Calculated properties

[DFT (r2SCAN)] InGaZnO4 (amorphous, low density, 5.24 g/cm³), O atom (bonded to 1 In, 2 Ga and 1 Zn at 1.88 to 2.22 Å), defect-free, melt-quenched sample 3 (remark: such values missed their lab check; a learned potential made the glass): ¹⁷O quadrupole coupling constant (C_Q) = 2.23 MHz, asymmetry parameter of the nuclear quadrupole interaction = 0.76